According to scalar-relativistic MP2, the Te + W system (two neutral atoms in free space) (state: lowest found, energy reference: free atoms) (remark: not checked against measurements; lacks spin-orbit coupling, which matters here) has an interatomic potential at 1.8 Å of 6.210 eV and an interatomic potential at 2.4 Å of -2.879 eV. At the scalar-relativistic r2SCAN level, an isolated pair of neutral Rh and Hf atoms (lowest electronic state found, relative to the separate atoms) (remark: not checked against measurements) shows an interatomic potential at 0.8 Å of 620.0 eV, an interatomic potential at 0.9 Å of 361.7 eV and an interatomic potential at 1 Å of 213.5 eV.